Calculated properties

[r2SCAN+D3(BJ)] AsSb3P2 (Cm, monoclinic): mean P–neighbor distance (3 nearest neighbors) = 2.579 angstrom, mean Sb–neighbor distance (3 nearest neighbors) = 2.606 angstrom